Computed values

the rubidium gallium oxide Rb3GaO3 [#12] was studied in DFT (PBEsol), where its volume equals 19.8 Å³/atom.
Within PBE+D3(BJ), ordered Cd0.5Hg0.5BrI [#115] is found to have a volume of 36.7 Å³/atom.